Computed values

At the PBEsol level, Pb4Hg2SeTe5 (#8) shows a formation energy of -0.19 eV/atom.